zircon-type ZrSiO4, (110) surface plane, d_slab = 9.4 Å; GGA-PBEsol; ionization energy: 7.84 eV
cubic zirconium oxysulfide, (001) surface plane, d_slab = 8.6 Å; GGA-PBE; ionization energy: 5.00 eV
o-hafnia [Pca21, orthorhombic], (100) surface plane, d_slab = 5.3 Å; rev-vdW-DF2; ionization energy: 7.50 eV
monoclinic NbS2Cl2 [C2/m, monoclinic], two-dimensional (2D) nanosheet, layer count 1; HSE06@PBE; ionization energy: 5.97 eV
tetragonal zirconium dioxide (ZrO2) [P42/nmc, tetragonal], (100) surface plane, d_slab = 3.6 Å; r²SCAN; ionization energy: 6.43 eV
Mo4Se5S3, sheet; HSEsol (remark: doubtful); ionization energy: 5.87 eV
monoclinic HfTiS4 [P2/m, monoclinic], two-dimensional (2D) nanosheet, number of layers: 2; HSEsol (remark: doubtful: the step to a band edge, which was taken from another method's bands, may not hold here); ionization energy: 6.51 eV
orthorhombic GaTeCl [Pnnm, orthorhombic], two-dimensional (2D) nanosheet, number of layers: 2; PBE+D3(BJ); ionization energy: 6.46 eV
trigonal Li2SnN2 [P-3m1, trigonal], (10-11) surface plane, d_slab = 10.0 Å; HSE06@PBE; ionization energy: 3.95 eV
orthorhombic ytterbium dihydride, (110) surface plane, d_slab = 5.9 Å; HSE (remark: 4f levels left out); ionization energy: 5.10 eV
wurtzite mercury sulfide [P63mc, hexagonal], (10-10) surface plane, d_slab = 3.7 Å; r²SCAN; ionization energy: 5.66 eV; vs experiment: HgS (phase not stated): ionisation energy = 5.9 eV (photoelectric threshold)
tetragonal lithium calcium germanate (Li2CaGeO4) [I-42m, tetragonal], (100) surface plane, d_slab = 12.8 Å; PBE+D3(BJ); ionization energy: 7.02 eV
SnO2, (001) film, about 8 Å thick, with Ge for the outermost Sn; GGA-PBE; ionization energy: 7.37 eV
In2TeSe [R3m], sheet, 3 layers; PBE+D3(BJ) (remark: doubtful); ionization energy: 5.34 eV
CuPt-ordered In2PAs [R3m, rhombohedral], (11-20) surface plane, d_slab = 6.3 Å; r²SCAN; ionization energy: 5.27 eV
magnesium fluoride (MgF2), film, in (100) orientation,, ~9 Å thick, outermost F replaced by H; HSE06@PBE; ionization energy: 7.42 eV
orthorhombic strontium carbonate (SrCO3) [Pnma, orthorhombic], (110) surface plane, d_slab = 8.4 Å; PBEsol+D3(BJ); ionization energy: 5.14 eV
orthorhombic Ga3As2Sb [Imm2, orthorhombic], (010) surface plane, d_slab = 12.5 Å; PBE+D3(BJ); ionization energy: 4.57 eV
rhombohedral BiSbTe3 [R3m, rhombohedral], two-dimensional (2D) nanosheet, number of layers: 2; PBE+rVV10L (remark: doubtful); ionization energy: 4.97 eV
hexagonal AgCuAl2O4 [P-6m2, hexagonal], (11-20) surface plane, d_slab = 5.8 Å; GGA-PBE; ionization energy: 4.77 eV
rhombohedral CaBaS2 [R-3m, rhombohedral], (11-20) surface plane, d_slab = 6.3 Å; WC; ionization energy: 3.67 eV
orthorhombic Tl2ClI [Amm2, orthorhombic], two-dimensional (2D) nanosheet, number of layers: 3; DFT-LDA (remark: doubtful); ionization energy: 5.06 eV
magnesium oxide (MgO), film, in (10-10) orientation,, ~12 Å thick, outermost Mg replaced by Zn; WC; ionization energy: 5.79 eV
indium monotelluride (InTe), two-dimensional (2D) nanosheet; HSE; ionization energy: 5.81 eV
Al6Te2SSe3, point defect Sb_Se (site 2 of 2) in a sheet, on 1 of 9 sublattice sites; PBE+D3 (remark: doubtful); ionization energy: 4.97 eV
rhombohedral BAlAsSb [R3m, rhombohedral], (11-20) surface plane, d_slab = 3.9 Å; GGA-PBE; ionization energy: 5.29 eV
orthorhombic cesium lead bromide [Pnma, orthorhombic], (010) surface plane, d_slab = 9.1 Å; GGA-PBE; ionization energy: 5.96 eV; vs experiment: CsPbBr3 (Pnma): ionisation energy = 5.91 eV (film, UPS)
trigonal Cd2AsBr [P3m1, trigonal], (11-20) surface plane, d_slab = 8.3 Å; GGA-PBE; ionization energy: 4.90 eV
Al3Ga3As4Sb2 [Cm], (010) surface, 18.8 Å film; r²SCAN; ionization energy: 4.91 eV
β-lead(II) oxide, two-dimensional (2D) nanosheet, layer count 1; rev-vdW-DF2; ionization energy: 4.79 eV
cubic CsKSe [F-43m, cubic], (110) surface plane, d_slab = 14.2 Å; revTPSS; ionization energy: 3.32 eV
ScSbSeTe2, sheet; HSE; ionization energy: 5.66 eV